DFT results

Compound  System  Functional  Remark  Result
amorphous HfO2 with 6.7 OH per nm²  reaction GeCl4 → GeCl3* + Cl*, 1.19 nm² cell  HSE06-D3(BJ)//r²SCAN+rVV10  r2SCAN+rVV10 missed its lab check on barriers; a higher saddle may lie on the way; a lower path may exist; one patch of a glass that a learned potential made  ΔE‡ (from the adsorbed state) 0.63 eV; transition-state energy relative to the separated reactants -0.82 eV
α-cristobalite SiO2(101) with 4.9 Q³ silanols per nm²  Mo(CO)6 adsorbed, 1.63 nm² supercell  ωB97M-V//r²SCAN+rVV10  not checked against measurements  molecular E_ads, negative for exothermic adsorption -0.57 eV
bare W(110)  reaction SiH3(NiPr2) → SiH2(NiPr2)* + H* (SiH3(NiPr2) = (diisopropylamino)silane) at a full inhibitor layer of aniline (bound by aniline → C6H6N* + ½ H2; 2.7 per nm²), 1.48 nm² cell  rev-vdW-DF2//r²SCAN+rVV10  not checked against measurements; a higher saddle may lie on the way; an unconfirmed saddle  transition-state energy relative to the separated reactants -1.21 eV; ΔE‡ (from the adsorbed state) 0.29 eV
amorphous MoO3 with 4.1 OH per nm² (a model of molybdenum's native oxide)  reaction Ru(EtCp)2 → C14H17Ru* + H* (by C-H scission; Ru(EtCp)2 = bis(ethylcyclopentadienyl)ruthenium) at a full inhibitor layer of bis(dimethylamino)dimethylsilane (bound by SiMe2(NMe2)2 + H* → SiC4H12N* + C2H7N; 2.0 per nm²), less one molecule per cell,, 1.46 nm² cell  HSE06-D3(BJ)//r²SCAN+rVV10  not checked against measurements; one patch of a glass that a learned potential made  reaction energy to the adsorbed products, relative to the separated reactants -0.87 eV
clean (110) facet of Mo  reaction MoF6 → MoF4* + F* + F* at a full inhibitor layer of aniline (bound by aniline → C6H6N* + ½ H2; 2.6 per nm²), less one molecule per cell,, 1.54 nm² supercell  rev-vdW-DF2//r²SCAN+rVV10  not checked against measurements; from a constrained structure, not a true saddle  transition-state energy relative to the separated reactants -3.68 eV
clean (100) facet of Cu  reaction Ru(tmm)(CO)3 → Ru(tmm)(CO)2* + CO* (Ru(tmm)(CO)3 = tricarbonyl(trimethylenemethane)ruthenium) at a full inhibitor layer of (dimethylamino)trimethylsilane (bound by SiMe3(NMe2) → SiC5H14N* + ½ H2; 2.0 per nm²), 1.01 nm² supercell  r²SCAN+rVV10  -  interatomic distance between the reacting ruthenium and carbon atoms at the transition state 2.92 Å; interatomic distance between the reacting carbon and copper atoms at the transition state 2.98 Å
TiN (100), bare  reaction SiC3H9* + Cl* → SiC2H6Cl* + CH3* at a full inhibitor layer of chlorotrimethylsilane (bound by SiMe3Cl → SiC3H9* + Cl*; 2.2 per nm²), 1.78 nm² supercell  optB88-vdW//r²SCAN+rVV10  r2SCAN+rVV10 missed its lab check on layers' densities and losses  Ea 0.95 eV
bare Ru(0001)  reaction [C6H6N]* + Hf(MeCp)2Me2 → Me* + [C6H6N]Hf(MeCp)2Me* (Hf(MeCp)2Me2 = dimethylbis(methylcyclopentadienyl)hafnium) at a full inhibitor layer of aniline (bound by aniline → C6H6N* + ½ H2; 1.9 per nm²), 1.57 nm² cell  r²SCAN+rVV10  not checked against measurements; an unconfirmed saddle  transition-state energy relative to the separated reactants -0.59 eV; ΔE‡ (from the adsorbed state) 0.44 eV